Calculated properties

1. RbTlCdF4 [I4mm]: r2SCAN splitting of the top two valence bands 0.58 eV
2. Ba4MgSi2N6 [Fddd]: r2SCAN splitting of the top two valence bands 0.00 eV